Simulation summary

BaZn2Sb2 (P-3m1) | r2SCAN | density of states within about 0.4 eV of the Fermi level: 0.055 states/eV per atom
Y2HfPt3Si4 (P-4m2) | r2SCAN+SOC | density of states within about 0.4 eV of the Fermi level: 0.313 states/eV per atom
Hf4C2SiGe (P-6m2) | PBEsol | density of states within about 0.4 eV of the Fermi level: 0.340 states/eV per atom
Hf6Ir5Rh (P-1), neutral Ir vacancy (next to 7 Hf and 4 Ir), 24-atom cell | HSE06 | density of states within about 0.4 eV of the Fermi level: 0.360 states/eV per atom
Co3AsO8 (R-3m), Te substituting for As, 1 in 4 | PBEsol | density of states within about 0.4 eV of the Fermi level: 0.700 states/eV per atom | spin polarisation near the Fermi level: -53.69 % | net spin moment of the cell: 6.996 μB | largest spin moment on one atom: 0.488 μB
Ta5Cu4Ge4 (P-1), Zr incorporated on the Ta sublattice (11-fold site), 1 in 10 | r2SCAN-L | density of states within about 0.4 eV of the Fermi level: 0.312 states/eV per atom
Sr2PdGe2 (C2/m), neutral Ge vacancy (9-fold site), 30-atom cell | PBEsol | density of states within about 0.4 eV of the Fermi level: 0.532 states/eV per atom
Ti3AlB4 (Pmmm), In substituting for Al, 1 in 4 | PBEsol | density of states within about 0.4 eV of the Fermi level: 0.455 states/eV per atom